Q: What does PBE0-D3(BJ) give for the gas-phase reaction Ir(EtCp)(cod) → Ir(cod) + EtCp (cod: 1,5-cyclooctadiene)?
A: The shortest Ir-C distance to the leaving ligand in the reactant is 2.200 angstrom, the longest iridium-carbon distance to the departing ligand in the reactant is 2.285 angstrom, the total Wiberg-Mayer bond index to the leaving ligand is 1.24, the sum of Bader atomic charges over the leaving ligand in the reactant is -0.23 e and the unrelaxed electronic dissociation energy is 531 kJ mol⁻¹.